Computed values

Zn impurity at the (10-13) symmetric tilt boundary with [1-210] tilt axis in hexagonal close-packed Ru, Γ = 1/0.67 atoms/nm²
functional: DFT (r2SCAN)
remark: this method missed its lab check
segregation energy from a substitutional site in bulk Ru (negative if bound) (most stable site): -0.65 eV